First-principles data

At the r²SCAN with HSE06 band edges level, ZrSi2 on Si(001), with segregated Sn (remark: this method failed its lab check) shows an electron barrier of 0.31 eV and a hole barrier of 0.81 eV.
At the r²SCAN+rVV10 with HSE06 band edges level, the P6_3/mmc magnesium(0001)/P-3m1 GST(0001) contact (remark: this method failed a lab check: a barrier's change between two metals on one substrate) shows an electron barrier of -0.12 eV and a hole barrier of 0.46 eV.
According to r²SCAN+rVV10 with HSE06 band edges, thallium(0001) on a zirconia(210) (polar orthorhombic hafnia type) substrate has an electron barrier of 1.66 eV.
According to r²SCAN+rVV10 with HSE06 band edges, titanium nitride (001) on a rhombohedral trifluoride-type aluminum fluoride (10−10) substrate has an electron barrier of 2.43 eV.
At the r²SCAN with HSE06 band edges level, pentatitanium trisilicide on top of silicon(100), with segregated Pd (remark: this method failed its lab check) shows an electron barrier of 0.48 eV and a hole barrier of 0.64 eV.
According to r²SCAN with HSE06 band edges, HfZn2 on top of indium arsenide (100) (remark: this method failed its lab check) has an electron barrier of -0.56 eV and a hole barrier of 0.81 eV.
According to r²SCAN+rVV10 with HSE06 band edges, the Cmcm Hf3AlN(010)/P3_121 selenium(10-10) contact (remark: this method failed a lab check: a barrier's change between two metals on one substrate) has an electron barrier of 0.96 eV and a hole barrier of 0.61 eV.
At the r²SCAN+rVV10 with HSE06 band edges level, the monolayer MoSSe (Se side down)/zirconium nitride (100) interface (remark: this method failed a lab check: a barrier's change between two contacts, against spectra) shows an electron barrier of 0.32 eV and a hole barrier of 1.627 eV.